DFT results

DFT-PBEsol gives the (100) surface of SrIrBN (space group P4/nmm) (16.9 Å film) a vacuum work function of 3.78 eV.
DFT-r2SCAN gives InAuCa(100) surface (space group Pnma, #62) (film thickness 14.6 Å) a vacuum work function of 2.81 eV.
TASK predicts that the (001) surface of HfTaSi (space group I4/mmm) (21.7 Å film) has a vacuum work function of 2.56 eV.
TASK gives a (110) film of Ti3Te4 (about 7 Å thick, with S for the outermost Te) (remark: doubtful) a vacuum work function of 4.35 eV.
vdW-DF predicts that a (110) film of BiSnGa (about 12 Å thick, with aluminum in place of the outermost gallium) has a vacuum work function of 3.90 eV.
DFT-r2SCAN gives Mo2V3Nb2(10-11) surface (space group R-3m, #166) (film thickness 11.2 Å) a vacuum work function of 3.78 eV.
DFT (LDA) predicts that Al2La8Ge(001) surface (space group C2/m, #12) (film thickness 13.4 Å) has a vacuum work function of 2.96 eV.
DFT-HSE06 predicts that the (110) surface of CuInSn2 (space group P4/mmm) (9.1 Å film) has a vacuum work function of 3.99 eV.